Calculated properties

r2SCAN+rVV10 run on free-standing (011) slab of monoclinic (P21/c) Hf₀.₅Zr₀.₅O₂ with 8 cation layers, layered Hf/Zr ordering, 3 adsorbed HF per face, 38 Å² surface cell (remark: not checked against measurements; sensitive to the arrangement of H) finished: ⟨d_bond⟩ in cation layer 7 from the higher-E_vac face = 2.118 Å, ⟨d_bond⟩ in cation layer 8 from the higher-E_vac face = 2.104 Å